Simulation summary

Task: estimate the PBEsol on HSE06 geometries result for the hydrogen–fluorine complex (Hᵢ–F_O) in hafnon (HfSiO₄) (charge +1, spin 1/2, about C1 symmetry, nucleus: O with 1 Si at 1.64 Å and 2 Hf at 2.14 to 2.27 Å, 2.19 Å from the atom with the most spin) (remark: this charge is never the stable one; the sign means little, as η is near 1).
Answer: quadrupole coupling eQVzz/h of ¹⁷O -2.73 MHz

Q: What does rev-vdW-DF2 give for HI(ads) → H(ads) + I(ads) on Ru(0001) at 11.8 nm⁻² O precoverage (1.02 nm² cell) (remark: this method missed its lab check on clean surfaces' barriers; the clean surface's value is doubtful; the saddle is mainly another motion than the bond's breaking)?
A: The energy of the transition state less that on the clean surface, both relative to the gas is 0.45 eV.

Task: estimate the DFT-LDA result for polar orthorhombic (Pca21) Hf₀.₅Zr₀.₅O₂ with Be on 3.12% of the cation sites and compensating vacancies on 1.56% of the O sites ((111) film at 0% biaxial strain, one quasi-random Zr16Hf15BeO63 cell, uniform polarization reversal with the polar and spacer layers swapping roles) (remark: not checked against measurements).
Answer: switching barrier 45.3 meV per formula unit, energy of the reversed state relative to the start, with the dopants left in place 6.4 meV per formula unit and spontaneous polarization (half the charge switched along c) 50.0 μC/cm²

Q: What does DFT (PBEsol) give for the Rh_5 cluster on α-cristobalite SiO₂(101) (4.9 NH₂/nm²) (unreacted with the surface) (remark: the same calculation in r2SCAN+rVV10 missed its lab check; may include a change of the surface itself; the surface is metastable, as it has a lower form; the flat form isn't level)?
A: The energy of the heaped or upright form less the flat-lying form is -1.00 eV.

Task: estimate the LAK on r²SCAN geometries result for a Ga atom (bonded to 5 O at 1.88 to 2.06 Å) in amorphous In-Ga oxide (In:Ga = 1:2) (defect-free, quenched sample 5) (remark: such values missed their lab check; a learned potential made the glass).
Answer: quadrupole coupling C_Q of ⁷¹Ga 7.7 MHz

Q: What does harmonic transition-state theory on r²SCAN+rVV10//rev-vdW-DF2 give for C₂H₂(ads) → CHC(ads) + H(ads) over Si-precovered (14.4 per nm²) Ru/Si-terminated RuSi(110) of the CsCl type (0.97 nm² cell) (remark: the same calculation in rev-vdW-DF2 missed its lab check on clean surfaces' barriers; the surface itself rearranges; an adsorbed state may be short-lived; the barrier may be too high, as the path starts above the reactants' lowest state; the barrier may be too low, as DFT didn't follow the whole path)?
A: The log10 of the forward rate constant in s⁻¹ (200 °C) is -6.1, the log10 of the forward rate constant in s⁻¹ (300 °C) is -2.7 and the log10 of the forward rate constant in s⁻¹ (400 °C) is -0.3.

Q: What does r²SCAN+rVV10 give for the ligand transfer O* + SiF4 → O-SiF3* + F*, which hands F to a top In atom (originally bonded to 5 O) on bare bixbyite In2O3(111) (1.78 nm² cell) (remark: the saddle covers only a later part of the step)?
A: The F-In distance at the transition state (a bond that the reaction forms) is 2.16 Å, the Si-O distance at the transition state (a bond that the reaction forms) is 1.63 Å, the Si-F distance at the transition state (a bond that the reaction breaks) is 2.54 Å and the lower bound on the transition state's imaginary frequency is 69 cm-1.

Task: estimate the r²SCAN on PBEsol geometries result for Ga on Nb's site at the 1/2⟨111⟩ edge dislocation in Nb (Im-3m) (Burgers vector 1/2⟨111⟩, line along ⟨112⟩, glide plane (110), one defect per 8.0 Å of line) (remark: this method missed its lab check in other metals).
Answer: binding energy to the dislocation (positive if they attract) 0.43 eV

Q: What does harmonic transition-state theory on optB88-vdW//rev-vdW-DF2 give for the reaction AlH3(N(CH3)3)* → AlH2(N(CH3)3)* + H* on Al-terminated RuAl(100) precovered with 13.0 F per nm² (1.07 nm² cell) (remark: the same calculation in rev-vdW-DF2 missed its lab check on clean surfaces' barriers; the surface itself rearranges; the layer rearranges into a higher form than its reference, and a lower one may exist; no saddle, as the path falls straight to the products; may be too fast, as any rise to the separated fragments isn't counted)?
A: The log10 of the reaction probability per collision from the gas (300 °C, if the layer doesn't block it) is 0.0.

Q: What does r²SCAN+rVV10 give for the reaction Nb-O + HCl → Nb-Cl + H-O of one molecule with one Nb-O bond in a-Nb₂O₅ (at one 1.9 Å bond picked as typical, with the attacked Nb bonded to 6 O, and the leaving O to 3 Nb at angles of 106° and 131° to the bond) (remark: a learned potential made the glass; other bonds change too; the molecule falls apart with no barrier; the attacked bond doesn't fully break; includes a lasting rearrangement of the glass)?
A: The zero-point correction to the reaction energy (from the free gas and the empty glass) is 0.17 eV.

Task: estimate the DFT (r2SCAN) result for polar orthorhombic (Pca21) HfO₂ with Ca on 6.25% of the cation sites and compensating vacancies on 3.12% of the O sites ((111) film at -2% biaxial strain, one quasi-random Hf30Ca2O62 cell, uniform polarization reversal with the polar and spacer layers swapping roles) (remark: the same calculation in r2SCAN+rVV10 missed its lab check; real films switch at far lower fields).
Answer: intrinsic coercive field from the path's steepest slope (forward) 8.6 MV/cm and intrinsic coercive field from the path's steepest slope (backward) 6.2 MV/cm

Q: What does HSE06 on r²SCAN+rVV10 geometries give for Pbca ZrO₂ with 3.12% Sr cation-site substitution, 1.56% compensating O-site vacancies and 3.12% uncompensated O-site vacancies (stress-free, one quasi-random Zr31SrO61 cell) (remark: not checked against measurements)?
A: The computed band gap (counting any defect levels) is 1.9 eV.